Calculated properties

DFT (PBEsol) run on Br4 I2 K1 Rb1 Te1 (space group Cm, #8) finished: energy of mixing from K2TeBr4I2 and Rb2TeBr4I2 in the C2/m structure = 1.027 meV/atom